When Bi substituting for Sr in SrO2 in Cmcm (1 in 12) is calculated with AM05, the total spin moment per cell is 1 μB and the maximum atom-resolved spin moment is 0.315 μB.

When the C(N) defect (site 2 of 6) in Ga5ScN6 in No. 156 (1 in 18) is calculated with TASK, the total spin moment per cell is 1 μB and the maximum atom-resolved spin moment is 0.405 μB.

When the Br(S) defect (site 2 of 3) in wurtz-stannite Cu2MgSiS4 (1 in 16) is calculated with r²SCAN, the total spin moment per cell is 1 μB and the maximum atom-resolved spin moment is 0.278 μB.

When the Fe(Mn) defect in B2 PdMn in No. 221 (1 in 16) is calculated with HSE06 (remark: doubtful), the total spin moment per cell is 0.468 μB.

When Sn substituting for Sb (site 2 of 4) in In3Al2PSb4 in R3m (1 in 16) is calculated with HSE06 (remark: doubtful), the total spin moment per cell is 0.000 μB and the maximum atom-resolved spin moment is 0.000 μB.

We ran PBEsol on the Mn(Ti) defect in In2ZnTi in No. 123 (12.5% Mn) (remark: doubtful) and found that its total spin moment per cell is 3.8 μB.

When the Hf(Ag) defect in delafossite silver indium oxide in No. 166 (1 in 7) is calculated with BLYP (remark: doubtful), the total spin moment per cell is 0.483 μB and the maximum atom-resolved spin moment is 0.239 μB.

We ran r²SCAN on Pb substituting for V in GdVO4 in I41/amd (1 in 6) and found that its total spin moment per cell is 41 μB and its maximum atom-resolved spin moment is 6.939 μB.